Ge dangling bond with mixed back-bonding (two Si, one Ge) near SiO2-covered relaxed Si0.5Ge0.5(001), 0.9 Å into the Si0.5Ge0.5 from interface 1, total charge 0, reaction: Ge• + NH3 → Ge-NH2 + H
functional: LC-ωPBE
remark: one path at one site in one model; the bonds that change differ from those named; the released atom ends up bonded, not free; not checked against measurements
relative energy of the transition state (zero: separated neutral dangling bond and NH3 gas molecule): 1.30 eV
EFS relative to neutral DB + NH3(g): 1.08 eV

As atom with a dangling bond and two back bonds to Ga near the boundary between Al2O3 and As-terminated (001) GaAs, 0.7 Å into the GaAs from interface 1, the upper As-terminated (001) face of GaAs against Al2O3, total charge 0, reaction: among the atoms of As• + NH3, a step that breaks As-As, Al-N and N-H and forms As-N, As-H and Al-N
functional: r2SCAN
remark: one path at one site in one model; a more direct path may be much lower; not checked against measurements
relative energy of the transition state (zero: separated neutral dangling bond and NH3 gas molecule): 2.02 eV